Formula; Space group; Theory; Remark; Highest optical phonon frequency at Γ [1/cm]
ordered HgZnSbBr0.5Cl0.5; No. 156; PET-OMAD-S (machine-learned potential); without LO-TO splitting; 217